Calculated properties

Al2 Cu1 (P-3m1), (0001)-plane biaxial strain: +1% / EAM (force field) (remark: without LO-TO splitting) / highest zone-center phonon 327 cm⁻¹
ordered Cd0.2Zn0.8S (I-4m2) / Stillinger-Weber (force field) (remark: without LO-TO splitting) / highest zone-center phonon 464 cm⁻¹
ordered Hg0.5Cd0.5Se (P3m1), at p = 4 GPa / DFT-PBE (remark: without LO-TO splitting) / highest zone-center phonon 193 cm⁻¹
ordered ZnS0.5Se0.5 (Pmn2_1) / Stillinger-Weber (force field) (remark: without LO-TO splitting) / highest zone-center phonon 452 cm⁻¹
Al1 As3 Sb2 (P3m1) / PET-OMAD-S (machine-learned potential) (remark: without LO-TO splitting) / highest zone-center phonon 384 cm⁻¹
vacancy-ordered double perovskite Cs2SnI6, -1% uniaxial deformation along [001] / DFT-PBEsol (remark: without LO-TO splitting) / highest zone-center phonon 158 cm⁻¹
Ga2 In1 N3 (Immm), keeping the Sc2InN3 lattice / SevenNet-0+D3(BJ) (machine-learned potential) (remark: without LO-TO splitting) / highest zone-center phonon 472 cm⁻¹
ScInN2 (P4/mmm), +3% uniaxial strain along [001] / PBE+D3(BJ)-ATM (remark: without LO-TO splitting) / highest zone-center phonon 461 cm⁻¹
InAlSb2 (P3m1), +2% uniaxial strain along [11-20] / DFT (r2SCAN) (remark: without LO-TO splitting) / highest zone-center phonon 308 cm⁻¹
B1 In1 N2 (P3m1), at p = 6 GPa / DFT-PBE (remark: without LO-TO splitting) / highest zone-center phonon 1147 cm⁻¹
purple plague (AuAl2) (Fm-3m) / EAM (force field) (remark: without LO-TO splitting) / highest zone-center phonon 191 cm⁻¹
Te2 W1, 2D slab / CHGNet 0.3.0 (machine-learned potential) (remark: without LO-TO splitting) / highest zone-center phonon 184 cm⁻¹